Q: What does hybrid DFT (HSE06) give for Sr_In in InN?
A: The Sr–N nearest-neighbour bond length for charge 0 is 2.39 angstrom, the off-center displacement of Sr (charge state 0) is 0.16 angstrom, the Sr–N nearest-neighbour bond length for charge -1 is 2.38 angstrom and the off-center displacement of Sr (charge state -1) is 0.01 angstrom.